First-principles data

According to HSE06, monoclinic AlNbO4 [C2/m] has a calculated band gap of 5.22 eV.

At the HSE06 level, NaAgO [I4/mmm] shows a calculated band gap of 2.41 eV.